DFT results

Compound & Symmetry & System & Method & Strain energy Es [meV per atom] & Half-trace of the in-plane stress tensor (compression negative) [GPa] \\
\hline
Ir2ZnSi2 & #164 & +1.5% biaxial strain in the (0001) plane & PET-MAD-S 1.6 (machine-learned potential) & 4.514 & 3.221 \\
TaNbCo4 & #164 & -1% biaxial strain in the (0001) plane & MACE-MPA-0 (machine-learned potential) & 2.637 & -3.363 \\